1. Ir2Co3Ag (space group P3m1, trigonal), (11-20) facet, film thickness 5.3 Å: r2SCAN surface energy σ 2.2 J/m^2
2. Bi2Al4O9 (space group Pbam), Cr substituting for Al (4-fold site), 1 in 8: r2SCAN net magnetic moment of the simulation cell (spin only) 3 μ_B, largest single-site spin moment (m_max) 2.380 μ_B
3. Mg6MnGa2, thin film exposing the (10-10) face, ≈14-Å-thick layer with the outermost Ga substituted by Al, indices in the ordered crystal's lattice basis: HSE06 density of electronic states g(E) within roughly 0.2 eV on either side of the Fermi level 0.396 states/eV per atom, degree of spin polarisation around E_F -4.30 %, largest single-site spin moment (m_max) 4.358 μ_B
4. CoNi2B (space group Cmcm, orthorhombic): MACE-MPA-0 (machine-learned potential) formation enthalpy -0.2 eV/atom
5. 4H-silicon carbide (space group P6_3mc, hexagonal), neutral Co_i center, 72-atom supercell: PBEsol net magnetic moment of the simulation cell (spin only) 1 μ_B, largest single-site spin moment (m_max) 0.557 μ_B
6. In2GaAl3Sb6 (space group P-4m2, tetragonal), neutral F_i center, 24-atom host supercell, chemical potentials taken from the elemental phases: MS-PBEl (remark: doubtful: it includes the strain energy of another functional's geometry) formation energy E_f -2.4 eV
7. cubic hafnium(IV) nitride, Pd_Hf center, 1/12 substitution: TM (remark: doubtful: it includes the strain energy of another functional's geometry) energy of substitution 7.9 eV
8. In4GaAl3N8 (space group Pm, monoclinic), neutral V_In center (site 4 of 4), 32-atom supercell: r2SCAN average outward relaxation of the first-neighbor shell around the defect 0.066 Å, largest host-atom relaxation distance 0.180 Å
9. MoNi2Si2 (space group P4/mbm, tetragonal): LDA (remark: doubtful: it includes the strain energy of another functional's geometry) formation enthalpy -0.5 eV/atom
10. Ti4VGe3 (space group I4/mcm, tetragonal): HSE06 theoretical energy gap 0.0 eV
11. Nb2Fe3Co (space group P6_3/mmc, hexagonal), Zn_Fe center, 1/18 substitution: BEEF-vdW density of electronic states g(E) within roughly 0.4 eV on either side of the Fermi level 1.355 states/eV per atom, degree of spin polarisation around E_F -6.33 %, net magnetic moment of the simulation cell (spin only) 32.08 μ_B, largest single-site spin moment (m_max) 1.894 μ_B
12. Sn2Ge2SeTe3 (space group R3m, rhombohedral), Bi_Ge center (next to 3 Se and 3 Te), 1/8 substitution: HSE06 (remark: doubtful: it includes the strain energy of another functional's geometry) energy of substitution 0.4 eV